Computed values

Within r2SCAN ΔSCF on r2SCAN+rVV10 geometries, a surface Co atom (bonded to 9 Co, and to 2 C of the adsorbate; 0.1 Å above the adsorbate-free surface's top heavy atom; one of 2 alike) beside intact adsorbed pyrrole on bare Co(0001) (coverage 1.19 per nm²) (remark: its lab check passed, but had no case like this; about the mean of a spin-split line) is found to have a Co 2p3/2 chemical shift referenced to the substrate's own Co 2p3/2 line of -0.06 eV, an initial-state component of the Co 2p3/2 binding energy shift with respect to the substrate line of -0.26 eV and a Co 2p3/2 final-state shift vs. the substrate line of 0.20 eV.
Within RPBE ΔSCF on r2SCAN+rVV10 geometries, a surface Co atom (bonded to H and 7 Si, and to C of the adsorbate; 0.4 Å below the adsorbate-free surface's top heavy atom) beside intact adsorbed MgCp2 on uncovered (111) face of CoSi2 with a terminal silicon–cobalt–silicon trilayer (surface coverage 0.91 nm⁻²) (remark: its lab check passed, but had no case like this; partly dissociated, with a bond stretched by over 18%) is found to have a Co 2p3/2 chemical shift referenced to the substrate's own Co 2p3/2 line of -0.11 eV.